Simulation summary

| Crystal | Symmetry | Theory | Volume [Å³/atom] |
|---|---|---|---|
| W₂Zn₃Pb₃O₁₂ | Ia3̄d, #230 | r2SCAN+U | 13.4 |